Simulation summary

Crystal	Space group	Method	Formation energy [eV per atom]
BaSrZrSnO6	I-4, tetragonal	PBE	-2.78
H2HfTeO6	R-3, rhombohedral	r²SCAN	-1.69